First-principles data

| Crystal | Space group | Functional | Spin polarisation of the current [%] |
|---|---|---|---|
| Cs2CuF12Ni3 | R-3m, No. 166 | r2SCAN+U | 100 |
| CeK2S6U2 | C2/m, No. 12 | r2SCAN+rVV10 | 100 |
| BaCo2GdO5 | P4/mmm, No. 123 | r2SCAN+U | -2 |
| MnNa2Se6V2 | C2/m, No. 12 | r²SCAN | 100 |
| MnRb4S4 | P42/nmc, No. 137 | r2SCAN+rVV10 | 100 |
| MgMnCr2Se6 | R3 | r²SCAN | 100 |
| RbYbInTe3 | Cmcm | r2SCAN+rVV10 | 15 |
| LiTiVSe4 | Cm | r²SCAN | 96 |
| Ca5Ir3O12 | P-62m, No. 189 | r²SCAN | -31 |
| Cs4NaCe3Se8 | R-3m | r2SCAN+rVV10 | 100 |
| CrS2Se4V2 | P3m1, No. 156 | r2SCAN+rVV10 | 90 |
| C40H24F4N2O8Ru2 | P-1, No. 2 | r2SCAN+rVV10 | -100 |